First-principles data

| compound | space group | system | theory | remark | result |
|---|---|---|---|---|---|
| PtSSe | - | substitutional Cl impurity at the Se site in a sheet, substitution level 1/12 | mBEEF | doubtful: it includes the strain energy of another functional's geometry | ΔE_sub 1.04 eV |
| Mg3ZnSeS2Te | Pmm2 | - | SevenNet-0 (machine-learned potential) | - | enthalpy of mixing ΔH_mix from the Pmm2 end members Mg3ZnSe3Te and Mg3ZnS3Te 8.310 meV/atom |
| Sc3Ru3Ge2Si(10-10) slab | P-62m | slab thickness = 12.0 Å | hybrid DFT (HSE06) | doubtful: it includes the strain energy of another functional's geometry | surface energy σ 2.16 J/m^2 |
| Ag4TeO5 | I4/m | - | DFT-LDA | - | average DOS within approximately ±0.2 eV of the Fermi level 0.245 states/eV per atom |
| ordered InSe0.5S0.5 | Pmn2_1 | ultrathin sheet, 1-layer-thick film | r²SCAN+D3(BJ)-ATM+SOC | - | E_vac − E_CBM 4.26 eV |
| KMnCO3F | P-6c2 | - | SCAN+rVV10 | not the ground state | largest local magnetic moment (spin contribution) 4.561 μ_B |
| Ti2MnIr2CoAl2 | P-4m2 | - | PBEsol+DMFT | - | largest lasting magnetic moment of any d shell in the paramagnetic regime 0.569 μ_B; largest instantaneous d-electron local moment 1.950 μ_B |
| Ba2UCuO6 | I4/m | F substituting for O (4-fold site), 1 in 18 | DFT (r2SCAN) | - | M_tot per cell 2 μ_B; largest local magnetic moment (spin contribution) 0.557 μ_B |